Calculated properties

CO2 (Pbcn) was studied in LDA, where its electron band mass equals 0.77 m_0.
Within PBEsol, Y5AgSe8 (I-4) is found to have an electron band mass of 0.72 m_0.
MgZn$_{3}$S$_{2}$Se$_{2}$ (Cmm2) was studied in HSE06, where its electron band mass equals 0.19 m_0.
C$_{10}$H$_{18}$Br$_{2}$N$_{4}$O$_{2}$Sn (P$\bar{1}$) was studied in rVV10 (remark: doubtful: the cell isn't fully relaxed), where its electron band mass equals 1.98 m_0.
LiLuNiSi (lithium lutetium nickel silicide) (F$\bar{4}$3m) was studied in HISS, where its electron band mass equals 0.44 m_0.
In$_{4}$Ga$_{2}$Se$_{5}$S (P3m1) (-1.2% axial strain in the [1$\bar{1}$00] direction) was studied in HSE06+D3 (remark: doubtful: the cell may not be fully relaxed), where its electron band mass equals 0.16 m_0.
K$_{2}$CaPbCl$_{6}$ (potassium calcium lead chloride) (Fm$\bar{3}$m) was studied in LDA, where its electron band mass equals 0.68 m_0.
Cs$_{2}$CdSnTeSe$_{3}$ (Cmc2$_{1}$) was studied in r2SCAN+D3(BJ)-ATM, where its electron band mass equals 0.61 m_0.
Within rev-vdW-DF2, carbon diselenide (P4$_{2}$/mnm) (remark: doubtful) is found to have an electron band mass of 1.02 m_0.
Within SCAN+rVV10, In$_{3}$AuO$_{6}$ (indium gold oxide) (P$\bar{1}$) (at 2 GPa) is found to have an electron band mass of 0.23 m_0.
calcium selenite (P2$_{1}$/c) ((010) plane strained biaxially by +1.5%) was studied in r²SCAN, where its electron band mass equals 1.32 m_0.
Within PBEsol, rhombohedral bismuth iron oxide (R3c) (+3.6% [1$\bar{1}$00]/[11$\bar{2}$0] shear strain) is found to have an electron band mass of 3.89 m_0.